oxygen vacancy near the a-Al<sub>2</sub>O<sub>3</sub>/a-In<sub>3</sub>GaZn<sub>2</sub>O<sub>8</sub> interface, 2.6 Å into the amorphous In3GaZn2O8 from interface 1, at a site bonded to 3 In + 1 Zn | TASK (remark: one site in one model; shallow levels aren't counted; the defect moves or rebonds away from this site; a lower structure may be missing) | stable charge state q at E<sub>F</sub> = E<sub>V</sub> (amorphous In<sub>3</sub>GaZn<sub>2</sub>O<sub>8</sub>) 2 e | q at E<sub>F</sub> = E<sub>CBM</sub> of amorphous In<sub>3</sub>GaZn<sub>2</sub>O<sub>8</sub> 0.00 e
interstitial oxygen near the interface between amorphous HfO<sub>2</sub> and the underlying amorphous In<sub>3</sub>GaZn<sub>2</sub>O<sub>8</sub>, 1.8 Å into the amorphous In3GaZn2O8 from interface 1, bonded to 1 Hf + 1 O at charge +2, bonded to 1 Hf + 2 Zn at charge -2 | HISS (remark: one site in one model; shallow levels aren't counted; its depth differs with its charge) | stable charge state q at E<sub>F</sub> = E<sub>V</sub> (amorphous In<sub>3</sub>GaZn<sub>2</sub>O<sub>8</sub>) 2 e | q at E<sub>F</sub> = E<sub>CBM</sub> of amorphous In<sub>3</sub>GaZn<sub>2</sub>O<sub>8</sub> -2 e